compound & space group & method & electron density-of-states effective mass [m_e] & effective density of states at the conduction band edge at 300 K [cm⁻³] & CB1–CB2 separation [eV] & m$_h$* [m_e] & valence band DOS mass [m_e] & effective density of states at the valence band edge at 300 K [cm⁻³] \\
\hline
CsIn$_2$Br$_3$ & Pmc2$_1$ & r²SCAN+rVV10 & 0.59 & 1.1e+19 & 0.70 & 0.68 & 0.74 & 1.6e+19 \\